We ran DFT (PBE) on Sr3TiMoO8 (space group R3m) (remark: doubtful) and found that its mean electron mass is 4.54 electron masses.
When Cd3HgZn4Se8 (space group R3m) is calculated with DFT (PBE), the mean electron mass is 0.05 electron masses.
We ran vdW-DF-C09 on YAl3P3N (space group Cm) and found that its mean electron mass is 0.47 electron masses.
We ran PBE+D3(BJ) on an ultrathin sheet of Mg2ZnCl6 (space group C2/m) (2L) and found that its mean electron mass is 0.58 electron masses.
We ran PBEsol+D3(BJ) on Mg2Hg2Se3S (space group Fmm2) and found that its mean electron mass is 0.10 electron masses.
We ran DFT (PBEsol) on Li2BaMgAsPO8 (space group P3) and found that its mean electron mass is 0.61 electron masses.
When Y2Sc4AlGaN8 (space group P1) is calculated with DFT (r2SCAN), the mean electron mass is 0.33 electron masses.
When InAlO3 (space group Cm) is calculated with r2SCAN+D3(BJ), the mean electron mass is 0.30 electron masses.
We ran DFT (PBEsol) on MgCd2C3N6 (space group C2/m) (remark: doubtful) and found that its mean electron mass is 0.70 electron masses.
We ran PBE+D3(BJ) on CdCl2 (space group R-3m) and found that its mean electron mass is 0.37 electron masses.
When Li3VO4 (space group Pmn21) is calculated with r2SCAN+rVV10 (remark: doubtful), the mean electron mass is 7.42 electron masses.
We ran WC on Ba2SnPbZr4O12 (space group Amm2) and found that its mean electron mass is 1.06 electron masses.